DFT results

[DFT (r2SCAN)] Na8TiAs4 in Fd-3m, cubic, 300 K: frequency below which heat is carried (50%) = 38 cm-1, frequency below which heat is carried (90%) = 113 cm-1
[DFT (r2SCAN)] SrAgF4 in I4/mcm, tetragonal, 300 K: frequency below which heat is carried (50%) = 40 cm-1, frequency below which heat is carried (90%) = 151 cm-1
[DFT (r2SCAN)] CaTaAsO6 in P-31c, at 300 K: frequency below which heat is carried (50%) = 63 cm-1, frequency below which heat is carried (90%) = 150 cm-1
[r2SCAN+U] Cs2VF4 in I4/mmm, at 300 K: frequency below which heat is carried (50%) = 36 cm-1, frequency below which heat is carried (90%) = 227 cm-1
[DFT (r2SCAN)] Cs3NaPb4 in Cmcm, orthorhombic, 300 K: frequency below which heat is carried (50%) = 14 cm-1, frequency below which heat is carried (90%) = 44 cm-1
[DFT (r2SCAN)] Sr6YSc(BO3)6 in R-3, rhombohedral, 600 K: frequency below which heat is carried (50%) = 53 cm-1, frequency below which heat is carried (90%) = 250 cm-1
[DFT (r2SCAN)] β-calcium nitride, 300 K: frequency below which heat is carried (50%) = 80 cm-1, frequency below which heat is carried (90%) = 236 cm-1
[DFT (r2SCAN)] Na5GdMo4O16 in I41/a, tetragonal, 300 K: frequency below which heat is carried (50%) = 37 cm-1, frequency below which heat is carried (90%) = 126 cm-1
[r2SCAN+rVV10] ScPSe2S2 in P-1, triclinic, 600 K: frequency below which heat is carried (50%) = 36 cm-1, frequency below which heat is carried (90%) = 104 cm-1
[DFT (r2SCAN)] Ba2LuRuO6 in Fm-3m, cubic, 600 K: frequency below which heat is carried (50%) = 71 cm-1, frequency below which heat is carried (90%) = 188 cm-1
[r2SCAN+U] BaCoTeO6 in C2, monoclinic, 600 K: frequency below which heat is carried (50%) = 62 cm-1, frequency below which heat is carried (90%) = 191 cm-1
[DFT (r2SCAN)] GaAl7N8 in Cm, monoclinic, 600 K: frequency below which heat is carried (50%) = 115 cm-1, frequency below which heat is carried (90%) = 347 cm-1